Calculated properties

optB88-vdW//r2SCAN+rVV10 gives the reaction O-H* + Mo(PhEt)2 → O-Mo(PhEt)(PhEt·H)* (Mo(PhEt)2 = bis(ethylbenzene)molybdenum) at a full inhibitor layer of trimethoxy(propyl)silane (bound by Si(nPr)(OMe)3 + H* → SiC5H13O2* + CH4O; 2.8 per nm²), less one molecule per cell, on amorphous SiO2 surface with an OH density of 4.1 nm⁻² (in-plane cell area 1.45 nm²) (remark: not checked against measurements; an unconfirmed saddle; one patch of a glass that a learned potential made; the slab has a lower form) a transition-state energy (relative to the separated reactants) of 0.33 eV, an activation barrier (from the adsorbed state) of 1.55 eV and a shift of the transition-state energy by the inhibitor (inhibited less uninhibited surface, each at its best site) of 0.84 eV.
HSE06 on r2SCAN geometries (VASP) gives Ti_Si at the (0001) I3 (T2) stacking fault in Si in P6_3/mmc, #194 (q = 0, with respect to the same defect in the bulk) (remark: not checked against measurements) a site energy (1.2 Å from the fault's middle, in hexagonal stacking) of 0.074 eV, a site energy (2.0 Å from the fault's middle, in cubic stacking) of 0.074 eV and a site energy (4.3 Å from the fault's middle, in cubic stacking) of 0.062 eV.
PBEsol ΔSCF on r2SCAN+rVV10 geometries predicts that a surface Ga atom (bonded to 3 N, and to O of the adsorbate; 0.1 Å below the adsorbate-free surface's top heavy atom) beside reacted MoO2Cl2 (split into ClMoO2 (on Ga and N) and Cl (on Ga)) on bare GaN(10-10) (coverage 1.01 per nm²) (remark: its lab check passed, but had no case like this; its calibration, in a metal, may not carry over; other products may be lower) has a core-level Ga 2p3/2 binding energy (from the vacuum level of the adsorbate-free surface, calibrated to one measured line) of 1121.72 eV.
optB88-vdW//PBE0-D3(BJ) predicts that the gas-phase reaction Hf2F8 → 2 HfF4 (remark: not checked against measurements) has a dissociation enthalpy at 298 K of 81.6 kJ/mol.
r2SCAN+rVV10 on rev-vdW-DF2 geometries predicts that an ordered monolayer of the carboxylic acid C5H10O2 (R-COOH → RCOO* + ½ H2, R = butyl) on pristine (111) facet of Cu (5.21 × 10¹⁴ molecules/cm², 2 per cell) (remark: this kind of calculation missed its lab check; such changes were mostly too negative) has a change in work function on coating of -1.11 eV.
HSE06 predicts that a Cr dopant on a Zr site in Pb2ZrTiO6 in R3m, #160 has a distance from the Cr atom to its nearest neighbour, O (charge +2) of 1.63 Å, a displacement of the Cr atom from the lattice site (charge +2) of 0.27 Å, a distance from the Cr atom to its nearest neighbour, O (charge +1) of 1.59 Å, a displacement of the Cr atom from the lattice site (charge +1) of 0.25 Å, a distance from the Cr atom to its nearest neighbour, O (charge 0) of 1.75 Å and a displacement of the Cr atom from the lattice site (charge 0) of 0.11 Å.
optB88-vdW//rev-vdW-DF2 gives W–(CH3)3CN bond cleavage in adsorbed W((CH3)3CN) on W(110), with both fragments staying adsorbed (remark: the same calculation in rev-vdW-DF2 missed its lab check; a bond is so stretched that an adsorbate may be little more than its pieces; a ligand is bound by another atom than usual; the saddle has no imaginary mode on a rigid slab; the path may not begin at the reactant's pose) an activation barrier from the adsorbed reactant of 0.77 eV.
rev-vdW-DF2//r2SCAN+rVV10 gives the etch step *AlCl + *Cl → AlCl2(g) (the Al is an adatom, and takes Cl from the terrace) on (111) surface of aluminum carrying 5.4 Cl per nm² on the terrace (1.10 nm² slab cell) (remark: not checked against measurements; the open-shell product is less sure) a desorption energy of the gaseous product of 2.16 eV.
optB86b-vdW on r2SCAN geometries gives interstitial Au diffusion in Mo2N in I4_1/amd, #141 (remark: not checked against measurements; the host's order may not be its lowest; the perfect host can distort, which makes this less sure; a lower, rearranged form of the interstitial may be missing; the whole cell distorts, so it may depend on the cell's size) a migration barrier (within the (001) plane) of 2.03 eV, a migration barrier (in all three dimensions) of 2.15 eV and a solution energy at the highest saddle (against bulk Au) of 7.50 eV.
PBEsol + defect scattering theory gives a F dopant on a Si site in RuSi in Pm-3m, #221 (remark: not checked against measurements; may not be converged with the cell's size) a residual resistivity in the dilute limit of 14.4 μΩ cm per at.%.
r2SCAN + one-dimensional multiphonon theory with HSE06 coupling predicts that a pair made of a Nb dopant on a Hf site and a vacancy on the O sublattice in monoclinic HfO2 (O sublattice position coordinated by 4 Hf atoms, mean separation 2.20 Å, total spin magnetization 0 μB (charge state +1), 1 μB (charge state 0)) (remark: other routes probably dominate; such values missed their lab check badly, and real capture can be far faster) has a direct multiphonon capture cross-section at 300 K (electron capture at charge +1) of 1.1e-14 cm².
r2SCAN with semicore states gives an In atom (bonded to 6 O at 2.05 to 2.32 Å) in non-crystalline In–Ga–Zn oxide with [In]:[Ga]:[Zn] = 2:1:1 (quenched sample no. 4, free of defects) (remark: such values missed their lab check, which had only other elements; a learned potential made the glass) a quadrupole coupling C_Q of ¹¹⁵In of 214 MHz.
r2SCAN molecular dynamics gives one impact of a neutral 5 eV Ar atom on graphite cut parallel to the (0001) plane (polar angle of incidence 60°, impact parameters of 1.38 Å and 1.31 Å with respect to two first-layer C atoms, surface temperature 0 K, depth counted downward from the top host atom) (remark: the total energy wasn't well conserved; one trajectory, not a mean) a gain in potential energy (at 1.3 fs) of -0.03 eV, a gain in potential energy (at 15.6 fs) of 0.01 eV, a gain in potential energy (at 28.6 fs) of 0.18 eV, a gain in potential energy (at 41.6 fs) of 0.55 eV, a gain in potential energy (at 57.2 fs) of 0.94 eV and a gain in potential energy (at 72.8 fs) of 1.01 eV.
RPBE at r2SCAN's lattice predicts that a pair made of a C dopant on an O site and a Zn dopant on an In site in bixbyite In2O3 (charge +3, C1 symmetry, local vibrational mode: the 2nd highest of 3) (remark: its lab check passed, but had no case like this) has a harmonic wavenumber of 1245 cm-1.
r²SCAN predicts that W on Al's site in α-Al2O3 in R-3c (in its lowest form at each charge) (remark: not checked against measurements) has a transition level above valence band (+2/+1) of 2.48 eV, a pressure coefficient of the transition level's height above the valence band (+2/+1) of -5 meV/GPa and a pressure coefficient of the transition level's depth below the conduction band (+2/+1) of 54 meV/GPa.
ωB97M-V//ωB97X-D3(BJ) predicts that gaseous CH2FCF2 (name: 1,1,2-trifluoroethyl radical) (remark: not checked against measurements) has a vertical ionization energy of 9.69 eV, a vertical electron affinity of 0.30 eV, an adiabatic electron affinity (the anion is in loosely held pieces) of 2.20 eV and an anion vertical detachment energy (the anion is in loosely held pieces) of 4.34 eV.
LDA gives polar orthorhombic (Pca21) HfO2 with Ga on 12.5% of the cation sites and Ta on 12.5% of the cation sites (stress-free, one quasi-random Hf24Ga4Ta4O64 cell) (remark: not checked against measurements; uncertain, as one strain is very soft) a Hill bulk modulus of 201 GPa and a Hill shear modulus of 103 GPa.
RPBE gives Al at the Mo Σ3 (112) symmetric tilt GB with [1-10] tilt axis (bcc) (one segregated atom for every 0.73 nm² of boundary) (remark: the same calculation in r2SCAN missed its lab check) a segregation energy from a substitutional site in bulk Mo (negative if bound) (most stable site) of -0.02 eV.
r2SCAN+rVV10 gives a neutral As atom on Si's site in H-terminated Si(001)-(2×1) under +1.5% biaxial strain (in-plane supercell area 2.44 nm²) a mean length of the As atom's bonds to the host (in the top atomic layer) of 2.44 Å, a mean length of the As atom's bonds to the host (in the second atomic layer) of 2.44 Å, a mean length of the As atom's bonds to the host (in the third atomic layer (between the dimer rows)) of 2.48 Å, a mean length of the As atom's bonds to the host (in the third atomic layer (under a dimer row)) of 2.42 Å, a mean length of the As atom's bonds to the host (in the fourth atomic layer (between the dimer rows)) of 2.46 Å and a mean length of the As atom's bonds to the host (in the fourth atomic layer (under a dimer row)) of 2.41 Å.
r2SCAN-D4//ωB97X-D3(BJ) gives the gas-phase dissociation TiCl(NMe2)2 → TiCl(NMe2) + NMe2 (remark: not checked against measurements) a bond dissociation energy at 0 K of 3.44 eV.
PBE0-D3(BJ) gives the gas-phase reaction ZnEt2(NH2Me) → ZnEt2 + MeNH2 (remark: not checked against measurements) a bond dissociation enthalpy at 298 K of 39.9 kJ/mol and a reaction entropy at 298 K and 1 bar of 162 J/(mol K).
ωB97X-D3(BJ) gives gaseous ScI2(OH)⁺ (doublet, rearranged, cation of: hydroxodiiodoscandium) a shortest Sc-I distance of 2.677 Å and a Sc-O distance of 1.784 Å.
GGA-PBEsol predicts that the asymmetric 45° grain boundary (11 -2 -9 -8)/(-3 10 -7 -12) in hcp Ru (remark: not checked against measurements) has a grain boundary energy of 2.35 J/m².
r2SCAN with HSE06 band edges gives a Ti dopant on a Ge site in α-quartz GeO2 in P3_121, #152 (each chemical potential set to the energy per atom of the pure element) (remark: not checked against measurements) a formation energy with Fermi level in mid gap of -4.27 eV and a most stable charge with Fermi level in mid gap of 0.00 e.
r2SCAN+rVV10//rev-vdW-DF2 predicts that surface-bound SiCH3 on PtSi (011) in the b < a < c axis setting, Si-terminated (remark: the same calculation in rev-vdW-DF2 missed its lab check) has a formation energy (against CH4(g), SiH4(g) and H2(g)) of -0.16 eV.
r2SCAN ΔSCF gives a Zn atom (with a share of the trapped electrons; neighbours O at 2.01, 2.05 and 2.14 Å; nearest metal Ga at 2.42 Å; 3.24 Å from the defect) at interstitial H (charge -1; as a hydroxyl; nearest metals Zn at 2.4 Å, Zn at 2.6 Å, In at 2.8 Å, Zn at 3.2 Å and In at 3.3 Å) in amorphous InGaZnO4 with a low mass density of 5.53 g cm⁻³ (remark: not checked against measurements; a learned potential made the glass; metals trap two of the electrons, and in HSE06 such forms are almost never as stable as charge +1; without the cell's charged background, about 0.2 eV higher per unit of positive charge) a core-level Zn 2p binding-energy shift (relative to its element's mean in the defect-free film) of 0.01 eV.
r²SCAN predicts that interstitial Cl diffusion in monoclinic Ga2O3 (path: the lowest for long-range travel along one line, charge -1) (remark: a rival form or path lies close; not checked against measurements) has a migration volume (positive if pressure raises the barrier) of 0.0 Å³, a slope of the migration barrier with tensile biaxial strain in the (001) plane of -17 meV/% and a slope of the migration barrier with tensile strain under uniaxial stress along [100] of 26 meV/%.
optB88-vdW//r2SCAN+rVV10 predicts that the reaction Zr(NMe2)4 → Zr(NMe2)3* + NMe2* (Zr(NMe2)4 = tetrakis(dimethylamido)zirconium) at a full inhibitor layer of acetic acid (bound by AcOH + OH* → C2H3O2* + H2O; 4.5 per nm²), less one molecule per cell, on hydroxylated monoclinic ZrO2 (-111) surface with a bridging OH density of 4.5 nm⁻² (in-plane cell area 1.33 nm²) (remark: not checked against measurements; in the adsorbed product the ligand only bridges to the surface) has a reaction energy (from the separated reactants to the adsorbed products) of -0.25 eV.
LAK on r2SCAN geometries predicts that a Zn atom (bonded to 4 O at 1.91 to 2.00 Å) in non-crystalline In–Ga–Zn oxide with [In]:[Ga]:[Zn] = 4:2:3 (quenched sample no. 4, free of defects) (remark: such values missed their lab check; a learned potential made the glass) has a quadrupole coupling C_Q of ⁶⁷Zn of -17.9 MHz.
RPBE//rev-vdW-DF2 predicts that the reaction AlF* → Al* + F* on Rh(211) has an activation barrier from the adsorbed reactant of 1.79 eV and an energy of the transition state relative to the gas-phase reactant of -1.61 eV.
PBEsol (partly with r2SCAN force constants) + T-matrix and Boltzmann transport predicts that Ga on Sn's site in rutile SnO2 in P42/mnm (charge -1, no free-carrier scattering, averaged over directions) (remark: the same calculation in r2SCAN missed its lab check on dopants that give free carriers; the defect's scattering is probably a little low) has a lattice thermal conductivity at 300 K (1e17 defects/cm³) of 38.4 W/(m K), a lattice thermal conductivity at 300 K (1e18 defects/cm³) of 38.3 W/(m K), a lattice thermal conductivity at 300 K (1e19 defects/cm³) of 38.0 W/(m K), a lattice thermal conductivity at 300 K (1e20 defects/cm³) of 35.2 W/(m K) and a lattice thermal conductivity at 300 K (1e21 defects/cm³) of 23.3 W/(m K).
B2GP-PLYP-D3(BJ)//ωB97X-D3(BJ) gives gaseous GaO2⁺ (triplet, cation of: gallium dioxide) (remark: the singlet is spin-contaminated, so the true gap is probably about twice this; a ground state's spin is unsure) an electronic energy of the singlet relative to the triplet of 0.01 eV.